crystal & case & method & remark & Franck–Condon (vertical) transition level from charge +1 to 0, above Ev of a-InGa3Zn2O8 [eV] & reorganization energy in the final charge state, q = +1 → 0 [eV] & ΔQ (+1/0) [amu^½ Å] \\
\hline
interstitial O near the interface of amorphous Al2O3 on amorphous InGa3Zn2O8 & 1.2 Å into the amorphous Al2O3 from interface 2, bonded to 1 Ga + 1 O + 1 Zn at charge +2, bonded to 2 Al + 1 Zn at charge -2 & HSE06 & one site in one model; the glass itself may hold the carrier; not converged with the cell's size; its depth differs with its charge; this method missed its lab check; includes rebonding & 3.20 & 2.68 & 21.9 \\